First-principles data

[PBEsol] B2 CaPd, (1 1 0) facet, 7.4 Å thin film (remark: doubtful): density of electronic states g(E) within roughly 0.2 eV on either side of the Fermi level = 0.375 states/eV per atom
[r2SCAN] ScTa₂Ru (Immm, #71), (0 1 0) facet, 4.5 Å thin film: density of electronic states g(E) within roughly 0.2 eV on either side of the Fermi level = 1.141 states/eV per atom